Computed values

Task: estimate the HSE06 with spin–orbit coupling result for InAs/In0.1875Al0.8125P0.25Sb0.75 on InAs(001).
Answer: conduction-band offset (In₀.₁₈₇₅Al₀.₈₁₂₅P₀.₂₅Sb₀.₇₅ minus InAs) 1.159 eV, valence-band offset (InAs minus In₀.₁₈₇₅Al₀.₈₁₂₅P₀.₂₅Sb₀.₇₅) -0.143 eV, theoretical bandgap of InAs 0.300 eV and theoretical bandgap of In₀.₁₈₇₅Al₀.₈₁₂₅P₀.₂₅Sb₀.₇₅ 1.315 eV

Q: What does HSE06 with spin–orbit coupling give for the junction between In₀.₁₂₅Ga₀.₈₇₅As₀.₁₂₅P₀.₈₇₅ and In₀.₇₅Ga₀.₂₅P, pseudomorphic on GaAs(001)?
A: The conduction-band offset (In₀.₇₅Ga₀.₂₅P minus In₀.₁₂₅Ga₀.₈₇₅As₀.₁₂₅P₀.₈₇₅) is -0.245 eV, the valence-band offset (In₀.₁₂₅Ga₀.₈₇₅As₀.₁₂₅P₀.₈₇₅ minus In₀.₇₅Ga₀.₂₅P) is 0.089 eV, the theoretical bandgap of In₀.₁₂₅Ga₀.₈₇₅As₀.₁₂₅P₀.₈₇₅ is 1.771 eV and the theoretical bandgap of In₀.₇₅Ga₀.₂₅P is 1.615 eV.